Simulation summary

The band of the symmetric Mo-O stretch of O bonded to Mo (one mode per cell) at the reacting site after the step O-H* + MoO2Cl2 → O-MoO2Cl* + HCl on Si(111), with one OH on each top Si atom (1.2 nm² cell) was studied in rev-vdW-DF2 (remark: an idealized termination; the product may have lower forms), where its average length of the bonds undergoing the stretching vibration equals 1.711 Å.

Re substituting for Al in α-Al2O3 (space group R-3c) (charge -1, spin 1/2, about C1 symmetry, nucleus: Al with 6 O at 1.81 to 2.00 Å, 3.28 Å from the atom with the most spin) was studied in r2SCAN on HSE06 geometries (remark: the isotropic part lacks core polarization), where its isotropic component of the aluminum-27 hyperfine interaction equals 9.72 MHz and its axial part b of the aluminum-27 hyperfine interaction (A∥ = A_iso + 2b) equals 0.77 MHz.

Within r2SCAN+rVV10 with HSE06 band edges, In on Al's site in Al4Sb3As (space group P-43m) (an ordered alloy, with the pure elements as reservoirs) (remark: not checked against measurements) is found to have a defect formation energy at mid-gap of 0.23 eV and a stable charge state q at midgap EF of 0.00 e.

the gas-phase dissociative electron attachment e⁻ + Pt(OH)(acac) → Pt(acac)⁻ + OH (acac: acetylacetonato) was studied in r2SCAN-D4//ωB97X-D3(BJ) (remark: not checked against measurements), where its thermochemical onset at 0 K equals 2.45 eV.

polar orthorhombic (Pca21) Hf0.75Zr0.25O2 with Si on 3.12% of the cation sites (stress-free, one quasi-random Hf23Zr8SiO64 cell, lowest unconstrained path found for polarization reversal in 32 formula units) was studied in DFT-PBEsol (remark: not checked against measurements), where its polarisation switching barrier equals 25.0 meV per formula unit.

an adlayer of Cp on Si/Ti-terminated C54-TiSi2(131) (axes a < b < c) (1.84 nm² of surface per periodic cell) was studied in r2SCAN+rVV10//rev-vdW-DF2 (remark: not checked against measurements; a forced packing, past saturation), where its adlayer formation energy per adsorbate at 5.4/nm², with gaseous CH4 and H2 as reference states equals 6.42 eV.

gaseous Si(nPr)F2 (name: difluoro(propyl)silicon) was studied in binary-encounter-Bethe (BEB) theory on G0W0 levels//ωB97X-D3(BJ) (remark: not checked against measurements), where its 70 eV total electron ionisation (EI) cross-section equals 13.2 Å², its 100 eV total electron ionisation (EI) cross-section equals 13.2 Å², its 200 eV total electron ionisation (EI) cross-section equals 10.9 Å², its 500 eV total electron ionisation (EI) cross-section equals 6.62 Å² and its 1000 eV total electron ionisation (EI) cross-section equals 4.07 Å².

diffusion of the N vacancy along the Σ3 (111)[1-10] symmetric tilt grain boundary in rock-salt TiN was studied in DFT-r2SCAN (remark: not checked against measurements), where its migration activation energy Ea,m parallel to [1-10] equals 3.18 eV, its migration activation energy Ea,m parallel to [11-2] equals 3.18 eV, its lowest activation energy for migration along the boundary minus that in the bulk equals -0.60 eV and its migration barrier in the easiest direction minus the bulk's, plus the segregation energy equals -0.68 eV.

S-substituted InGaZnO4 (R3m, 2.78% of the O sublattice, 1.4×10²¹ cm⁻³) (layered host with Ga and Zn in separate planes, neutral periodic dopants, site surrounded by 1 Ga and 3 Zn, undoped r2SCAN lattice kept, Wyckoff site symmetry m, no SOC) was studied in DFT-r2SCAN (remark: the same calculation in HSE06 missed its lab check; another form is close in energy, and other methods may prefer it), where its calculated shift in bandgap energy from the undoped to the doped crystal (host-like band edges) equals -0.176 eV.

Within HSE06 on r2SCAN geometries, an O atom (bonded to 1 In, 1 Ga and 2 Zn; 2.60 Å from the defect) at an O vacancy holding two H (charge 0; as two H on metals; the missing O was bonded to 2 In and 2 Zn; nearest metals In at 2.1 Å, Zn at 2.3 Å, In at 2.4 Å, Zn at 2.6 Å and Zn at 3.7 Å) in amorphous phase of In-Ga-Zn-O with 5:1:3 cation stoichiometry (remark: such values missed their lab check; a learned potential made the glass) is found to have a C_Q (e²qQ/h) of ¹⁷O of -1.60 MHz.

A Si–Zn defect pair (Si_Al–Zn_Al) in wurtzite AlN (charge +1, spin 1/2, about C1 symmetry, nucleus: Al with 4 N at 1.87 to 1.91 Å, 1.91 Å from the atom with the most spin) was studied in DFT-HSE06 (remark: the isotropic part lacks core polarization), where its isotropic component of the aluminum-27 hyperfine interaction equals -23.0 MHz and its axial part b of the aluminum-27 hyperfine interaction (A∥ = A_iso + 2b) equals 0.88 MHz.

The band of the antisymmetric deformation of CH3 bonded to Al (mixed with the antisymmetric deformation of CH3 bonded to Al and Rh; 2 modes per cell) at the reacting site before the step Cl* + AlMe2* → AlMe2Cl (earlier: AlMe2Cl monomer dissociates at its bond to Cl) on clean (111) surface of rhodium (cell covering 1.0 square nanometres) was studied in rev-vdW-DF2 (remark: such values missed their lab check in r2SCAN+rVV10), where its intensity-weighted mean harmonic frequency equals 1386 1/cm.

Randomly placed Si atoms on Co sites in Co2Si (space group Pnma) (defects on 3.1 out of 100 sites in the crystal or 5% of cobalt positions, ferromagnetic start, no atomic motion, orientational average, majority and minority spins conducting in parallel) was studied in PBEsol + Kubo-Greenwood (remark: may be somewhat high, as the method gives the perfect crystal a resistivity too; spin mixing could raise it; unreliable and perhaps mostly an artifact, as the method gives even the perfect crystal a sizable resistivity; the host has few or slow carriers, so it may be off severalfold; any ferromagnetism of this host is weak, and may not be real), where its residual (zero-temperature) resistivity equals 132 μΩ·cm and its ratio of residual resistivity ρ0 to defect content equals 42 μΩ cm per % of sites.

Te on As's site next to interstitial H in zinc-blende GaAs (space group F-43m) (in its lowest form at each charge) was studied in DFT-r2SCAN (remark: the pair may not be bound), where its algebraically smallest eigenvalue of Pij, the elastic dipole tensor, in the +2 charge state with EF at the valence-band edge (positive if the crystal expands) equals 11.5 eV, its middle of the three eigenvalues of the elastic dipole P, charge state q = +2, Fermi level pinned at the VBM, P > 0 for expansion equals 11.9 eV and its elastic dipole tensor, max. principal value (q = +2, EF at VBM, > 0 for expansion) equals 15.1 eV.

Within LAK ΔSCF on r2SCAN geometries, an O atom (neighbours In at 2.03 Å (which has 6 O), In at 2.07 Å (5 O), In at 2.15 Å (6 O); 2.72 Å from the defect) at an O vacancy holding one H (charge +1; as H on metal; the missing O was bonded to 2 In and 2 Ga; nearest metals Ga at 1.8 Å, Ga at 2.6 Å, In at 2.7 Å, Ga at 3.5 Å and Ga at 3.5 Å) in a-InGaO (In:Ga = 2:1) (remark: not checked against measurements; a learned potential made the glass; includes a lasting rearrangement of the glass; without the cell's charged background, about 0.2 eV higher per unit of positive charge) is found to have an EB(O 1s) − ⟨EB(O 1s, defect-free film)⟩ of -0.38 eV.

the reaction MoCp(CO)2(NO)* → MoCp(CO)2* + NO* on Mo(110) precovered with 9.1 NH per nm² (1.75 nm² cell) was studied in harmonic transition-state theory on rev-vdW-DF2 (remark: this method missed its lab check on clean surfaces' barriers; the layer has a lower arrangement that the search missed; the layer rearranges into a higher form than its reference, and a lower one may exist; may be too fast, as any rise to the separated fragments isn't counted), where its lg(k_fwd/s⁻¹) at 200 °C equals 3.6, its lg(k_fwd/s⁻¹) at 300 °C equals 5.3, its lg(k_fwd/s⁻¹) at 400 °C equals 6.4 and its log10 γ (reaction probability per gas-phase collision with the surface, no blocking by the layer, 300 °C) equals 0.0.

Within B3LYP-D4/C-PCM, the aqueous-phase first transition state for Ta-O bond cleavage of TaO(OH)2-OTaO(OH)2, a Ta2O5 cluster model, by HF2⁻ in the presence of NH4⁺ (3 further explicit waters, etchant at 1 mol/L, its parts already together, a path on which the metal first binds the new group; at this point: Ta-F forms and H transfer) is found to have a r(Ta–O_leaving) of 1.956 Å, an absolute value of the imaginary frequency of 66 1/cm, an interatomic distance r(Ta-F) for the developing bond of 3.441 Å and an attack angle relative to the bond to the leaving group of 75 degrees.

Within LC-ωPBE-D3(BJ)/SMD//B3LYP-D4, the aqueous cleavage of the Ge-O bond of Ge(OGeH3)2(OH)-OGeH3 (a cluster model of GeO2) by HF (3 further explicit waters, etchant at 1 mol/L, associative path) (remark: this method missed its lab check; the change with temperature is unreliable) is found to have a log10 of the pseudo-first-order Eyring rate constant per bond in s⁻¹ at 80 °C and 1 mol/L etchant of 3.7.

Within r2SCAN+rVV10, perovskite CaTiO3 with 1 Ti replaced by Ce in a supercell of 8 formula units (P1 symmetry, relaxed to zero stress) (remark: not checked against measurements) is found to have a greatest distance of any O atom from its ideal site of 0.74 Å.

Al(C2H5)* + H* → Al* + C2H6* on the Al-terminated NiAl(100) surface was studied in harmonic transition-state theory on RPBE//rev-vdW-DF2, where its log10 k_fwd (s⁻¹ per site, unit coverages) at 200 °C equals -7.0, its log10 k_fwd (s⁻¹ per site, unit coverages) at 300 °C equals -3.5, its log10 k_fwd (s⁻¹ per site, unit coverages) at 400 °C equals -1.1 and its log₁₀(k_−1/s⁻¹), reverse step, per site with θ = 1 for each reacting adsorbate, T = 300 °C equals -0.9.

An O atom (neighbours Zn at 1.91 Å (which has 4 O), Ga at 1.91 Å (4 O), Zn at 1.96 Å (4 O), In at 2.26 Å (6 O); 2.78 Å from the defect) at an O vacancy (charge 0; the missing O was bonded to 2 In and 1 Zn; nearest metals In at 2.0 Å, Zn at 2.3 Å, In at 2.6 Å, Zn at 2.6 Å and In at 3.0 Å) in amorphous phase of In-Ga-Zn-O with 2:1:3 cation stoichiometry was studied in r2SCAN ΔSCF (remark: not checked against measurements; a learned potential made the glass; it may ionize in a larger cell), where its EB(O 1s) − ⟨EB(O 1s, defect-free film)⟩ equals 0.62 eV.

TiO2 in the rutile structure with Sb on 1 of the Ti sites and N on 1 of the O sites in 16 formula units (putative ground state (lowest found), stress-free, Fmm2) was studied in r2SCAN+rVV10 (remark: not checked against measurements), where its average distance from Ti to its bonded neighbors equals 1.957 Å, its d_min of Ti bonds equals 1.887 Å, its ECN of Ti equals 5.9, its greatest distance of any Ti atom from its ideal site equals 0.11 Å, its average distance from Sb to its bonded neighbors equals 1.988 Å and its d_min of Sb bonds equals 1.973 Å.

Within rev-vdW-DF2, an ordered monolayer of the carboxylic acid C13H26O2 (R-COOH → RCOO* + ½ H2, R = dodecyl) on (110) face of bare copper (packing density 3.72 molecules/nm², 1 per supercell) (remark: this kind of calculation missed its lab check; such changes were mostly too negative; a thicker slab binds a little more weakly) is found to have a work-function modification Δϕ due to the coating of -0.31 eV.

an N dangling bond (backed by two Si) with added H near the interface of Si3N4 on the polar faces of GaN (3.4 Å into the amorphous Si3N4 from interface 2, the N face, (000-1), of GaN against Si3N4) was studied in HISS (remark: one site in one model; a lower structure may be missing; not checked against measurements), where its energy of reaction for passivation, with the atomic chemical potential fixed by H2 molecules and EF at the centre of the GaN band gap (negative if energy is released) equals -2.25 eV.